Simulation summary

Within HSE06, Ir replacing Al in alpha-alumina (-2 charge state, S = 1, near-C3 symmetry) (remark: this charge is never the stable one) is found to have a total aluminum spin population of 0.01 electrons, a total iridium spin population of 1.54 electrons and a total oxygen spin population of 0.45 electrons.